AlGaN₂(100) [wurtzite (11-20)]/BaSnF₆(101̄0)
functional: r2SCAN+rVV10 with HSE06 band edges
valence offset (film less substrate): 5.81 eV
conduction offset (film less substrate): 2.45 eV